formula  space group  theory  result
RbBi2Br7  P-1  r2SCAN+rVV10  vibrational contribution to the free energy at 50 K 13 meV per atom; vibrational contribution to the free energy at 100 K 2 meV per atom; vibrational contribution to the free energy at 200 K -35 meV per atom; vibrational contribution to the free energy at 298 K -84 meV per atom; vibrational contribution to the free energy at 600 K -279 meV per atom; vibrational contribution to the free energy at 1000 K -598 meV per atom
triclinic Al1 In1 Se3 Te1 Zn1  P1, No. 1  r2SCAN+rVV10 and r2SCAN  frequency of the most intense Raman mode 130 cm⁻¹; percentage of the total Raman spectral area in the strongest line 52; scattering efficiency of the strongest Raman-active phonon 5000 ×10⁻⁹ per cm per sr; spectrally integrated Raman efficiency (all bands) 9700 ×10⁻⁹ per cm per sr; isotropic average of the electronic dielectric tensor 6.83